Simulation summary

- lithium iron cobalt sulfide (Li4Fe3CoS8) (space group R-3m): vdW-DF-C09 average DOS within approximately ±0.4 eV of the Fermi level 0.568 states/eV per atom, spin polarisation near the Fermi level -77.07 %, maximum local spin moment 0.982 μ_B